{"compound": "Hf2SnS6", "space_group": "P-3m1", "system": "at 1 GPa", "method": "rVV10", "softest optical mode frequency at q = 0 (negative if unstable) [cm⁻¹]": 23.07}
{"compound": "Ti2AgAl3", "space_group": "#65", "system": "+1.5% biaxial strain in the (010) plane", "method": "EAM (force field)", "remark": "doubtful: it relaxed to a cell whose proportions differ from the given one's by over 8%", "softest optical mode frequency at q = 0 (negative if unstable) [cm⁻¹]": 100.5}